Simulation summary

We ran MACE-MPA-0 (machine-learned potential) on InGaAl8N4P6 (space group Cm, No. 8) and found that its mean atomic volume is 17.0 Å3/atom. We ran HSE06 on perovskite RbCaH3 and found that its calculated widest DOS gap near the Fermi level EF is 4.459 eV and its calculated gap between the highest occupied and lowest unoccupied levels is 4.459 eV.